Computed values

compound, space group, theory, volume [Å³/atom]
Mn2Ni2PdCu, I4/mmm, PBEsol, 12.3